Calculated properties

- the aqueous cleavage of the Hf-N bond of Hf(OH)3-NHHf(OH)3 (a cluster model of the oxidised surface of a nitride of Hf) by F⁻, 3 further explicit waters, etchant at 1 mol/L, a path on which the metal first binds the new group: LC-ωPBE-D3(BJ)/SMD//B3LYP-D4 (remark: this method missed its lab check; the metal has fewer neighbors than in many solids, so may react far more easily than its film; the metal may hold too few waters; ωB97M-V's barriers on metals are below measured ones; forms with a further bridge, which can be much lower, were left out) Gibbs energy barrier at 25 °C (largest rise from the reactants or any minimum reached first) 89.8 kJ/mol, log10 of the Eyring rate per bond in s⁻¹ (25 °C, 1 mol/L of etchant) -2.9
- OSG (SiCOH) with a Si-CH$_2$-Si to Si-O-Si ratio of 1:3 (Si$_{32}$C$_{16}$O$_{48}$H$_{32}$ cell), one CO molecule, transition state at a single cell's bottleneck: centre to nearest atom of the empty glass 2.46 Å, ring composition 7 Si and 7 O, shortest guest–glass separation C···O 2.69 Å: r2SCAN+rVV10 (remark: the glass is a bond-switching model) Bader charge of the molecule -0.02 e, bond length in the molecule 1.139 Å, largest displacement of an atom of the glass 0.23 Å, strain energy of the glass 0.18 eV
- aqueous cleavage of the Si-O bond of Si(CH(CH3)2)(OH)2-OSiH3 (a cluster model of a low-k film or a silane's monolayer) by HF, explicit solvation by 3 further H2O, 1 mol dm⁻³ etchant, by an associative mechanism: ωB97M-V/SMD//B3LYP-D4 (remark: this method missed its lab check) electronic energy of the product complex relative to the separated reactants -48.0 kJ/mol
- MoO$_2$I adsorbed on Mo(110) with an C precoverage of 8.9 nm⁻², periodic surface cell of 1.12 square nanometres: rev-vdW-DF2 (remark: the surface itself rearranges; the layer rearranges into a higher form than its reference, and a lower one may exist; the layer has a lower arrangement that the search missed; may include a further rebuilding of the surface) net Bader charge on the adsorbate -1.20 e, work function change on adsorption -0.04 eV, highest harmonic wavenumber of the adsorbate 578 cm-1